Formula & Symmetry & Theory & Formation energy from the elements [eV atom⁻¹] \\
\hline
AgHg2GaS4 & I-42m & HSE06 hybrid DFT & -0.44 \\
BaY2Te4 & Pnma & r²SCAN+rVV10 & -1.85 \\
Cu2InS3 & Cc & r²SCAN+rVV10 & -0.53 \\
Tb5SnTe5 & C2/m & r²SCAN+rVV10 & -1.56 \\
Mg3Ru2 & P4132 & r2SCAN meta-GGA & -0.14 \\
Be2TeSe & I-42d & r2SCAN meta-GGA & -0.67 \\
melilite-type La2Be2GeO7 & - & r2SCAN meta-GGA & -3.10 \\
zirconium triselenide & P21/m & r²SCAN+rVV10 & -1.24 \\